## Ta3N5 (space group Cmcm), V substituting for Ta (site 2 of 2), 1 in 18
r²SCAN results
substitution energy: 1.65 eV

## AgCu4Al3 (space group No. 51), Cd substituting for Ag (CdAg), 1 of 4 replaced
PET-OMat-S (machine-learned potential) results
substitution energy: 0.44 eV

## BaPt2Zn4 (space group No. 136), Pd substituting for Pt (PdPt), 1 of 8 replaced
LDA results
remark: doubtful: it includes the strain energy of another functional's geometry
substitution energy: 0.23 eV

## ordered In0.8Al0.2As (space group No. 82), Ga substituting for In (GaIn), 1 of 16 replaced
r2SCAN+D3(BJ)-ATM+SOC results
remark: doubtful: it includes the strain energy of another functional's geometry
substitution energy: -0.04 eV